{"formula": "cubic RuAl (ruthenium aluminide)", "sg": "Pm-3m, no. 221", "case": "[1-10] step on the (110) surface, unreconstructed single-layer step, vicinal (4 4 -1) surface, terrace width 11.9 Å, most stable edge termination in PBEsol at mid-range chemical potentials, lowest-coordinated atom Al (CN 7), 0.5 excess Al atoms per period relative to bulk and terraces, averaged over Ru atoms with CN 10 (cutoff 3.09 Å)", "xc": "PBEsol", "displacement Δz from the ideal bulk site along the outward normal of the vicinal surface [Å]": -0.04, "average bond length change relative to bulk [%]": -0.6, "centroid of the occupied d-projected DOS with respect to EF [eV]": -1.85}